Within r²SCAN+rVV10, the reaction AsH2* + H* → AsH* + H2(g) (elimination from an adsorbed fragment; the group's H leaves with the other site's H) at neighbouring atoms of two dimers in one row (Si-AsH2 and Si-H) on Si(001)-(2×1):H surface, apart from the reacting sites (surface cell area 2.36 nm²) (remark: its electronic state is in doubt; the path's product lies well above the lowest) is found to have a ZPE contribution to the reaction energy, taken to the separated products of -0.17 eV.
The reaction Si2H5* → SiH* + SiH4(g) (elimination from an adsorbed fragment; the group's SiH3 leaves with one of its own H atoms) at two bonded surface atoms (Ge-Si2H5 and Ge-H) on otherwise hydrogen-terminated Si(110) surface (surface cell area 1.25 nm²) was studied in r²SCAN+rVV10, where its ZPE contribution to the reaction energy, taken to the separated products equals -0.07 eV.
The reaction Al-O + HCl → Al-Cl + H-O of one molecule with one Al-O bond in amorphous Al2O3 (at one 1.79 Å bond picked as typical, with the attacked Al bonded to 4 O, and the leaving O to 3 Al at angles of 125° and 134° to the bond) was studied in r²SCAN+rVV10 (remark: a learned potential made the glass; other bonds change too; the molecule falls apart with no barrier), where its ZPE correction to ΔE_rxn (relative to the separated gas molecule and glass) equals 0.18 eV.
Within r²SCAN+rVV10, the reaction Ge2H6(g) → GeH3* + GeH3* (dissociative adsorption) at the two atoms of one dimer (bare Ge and bare Ge) on Ge(001)-(2×1):H surface, apart from the reacting sites (surface cell area 2.56 nm²) (remark: other bonds change too; the product isn't quite the equation's) is found to have a ZPE contribution to the overall reaction energy, from the separated reactants to the product of -0.04 eV.
Within r²SCAN+rVV10, the reaction O-H* + O-TaCl4* → (O)2TaCl3* + HCl (later ligand exchange; following O-H* + TaCl5 → O-TaCl4* + HCl; the grafted Ta is bonded to one O and one OH of the surface) on amorphous SiO2 with 4.1 OH per nm² (1.45 nm² cell) (remark: one patch of a glass that a learned potential made) is found to have a ZPE contribution to the reaction energy, taken to the separated products of -0.17 eV.
Within r²SCAN+rVV10, the reaction SiH2(g) → SiH2* (addition to dangling bonds; one Si atom bonds to the bare site) at a bare C atom at a step's edge on otherwise H-covered 4H-SiC(0001) with bilayer steps (a neighbouring C bears H, 2.62 nm² cell) (remark: a structure isn't fully relaxed) is found to have a ZPE contribution to the overall reaction energy, from the separated reactants to the product of 0.16 eV.
The reaction MoCl5 → MoCl4* + Cl* (dissociative adsorption) on uncovered Mo(110) surface (surface cell area 1.12 nm²) was studied in r²SCAN+rVV10 (remark: other bonds change too), where its ZPE contribution to the overall reaction energy, from the separated reactants to the product equals 0.01 eV.
The reaction O-Hf(NMe2)3* → O-HfH(NMe2)2* + MeN=CH2 (β-hydride elimination; following O-H* + Hf(NMe2)4 → O-Hf(NMe2)3* + HNMe2; the grafted Hf is bonded to two O of the surface) on hydroxylated monoclinic HfO2(-111), with 2.3 terminal OH and 2.3 bridging OH per nm² (1.31 nm² cell) was studied in r²SCAN+rVV10, where its ZPE contribution to the reaction energy, taken to the separated products equals -0.22 eV.